Simulation summary

| compound | space group | case | functional | remark | E_ZPL (hole capture, initial charge -1) [eV] | lattice relaxation energy for hole capture by the -1 charge state [eV] | mean energy of the phonons coupled to hole capture by a centre of charge -1 [meV] | lower bound to the Huang-Rhys S factor for hole capture at a centre in charge state -1 | classical hole capture barrier (q = -1) [eV] | Eem (radiative h⁺ capture, initial charge -1) [eV] |
|---|---|---|---|---|---|---|---|---|---|---|
| AlInP₂ | I-42d | phosphorus monovacancy (V_P) | r2SCAN with HSE06 band edges | further charges may be stable | 1.49 | 0.44 | 21 | 20.7 | 0.62 | 1.05 |